r2SCAN molecular dynamics run on adsorbate-free GaAs(110), recoil ejection of Ga from the surface, kick 25° from the outward normal at a random open azimuth to the Ga atom with 3 Ga-As bonds to the surface, 0.66 Å below the highest atom, 1.35 nm² cell at 0 K, single trajectory after a 6.752 eV recoil finished: magnetic moment within the Ga's atomic spheres (at 13.66 fs) = 0.00 μB, magnetic moment within the Ga's atomic spheres (at 27.91 fs) = 0.00 μB, magnetic moment within the Ga's atomic spheres (at 44.15 fs) = 0.14 μB, magnetic moment within the Ga's atomic spheres (at 61.7 fs) = 0.04 μB, magnetic moment within the Ga's atomic spheres (at 80.5 fs) = 0.03 μB, magnetic moment within the Ga's atomic spheres (at 104.86 fs) = 0.02 μB
r2SCAN molecular dynamics run on reconstructed β-Ga2O3(010) surface, free of adsorbates, recoil ejection of Ga from the surface, T = 0 K, cell area A = 1.37 nm², E_recoil = 14.6 eV, outward and ⊥ surface, Ga bound to 4 substrate O atoms, height −0.29 Å relative to the topmost atom, single trajectory finished: magnetic moment within the Ga's atomic spheres (at 8.51 fs) = 0.00 μB, magnetic moment within the Ga's atomic spheres (at 18 fs) = 0.00 μB, magnetic moment within the Ga's atomic spheres (at 26.99 fs) = 0.27 μB, magnetic moment within the Ga's atomic spheres (at 38.98 fs) = 0.04 μB, magnetic moment within the Ga's atomic spheres (at 51.81 fs) = 0.01 μB, magnetic moment within the Ga's atomic spheres (at 63.22 fs) = 0.01 μB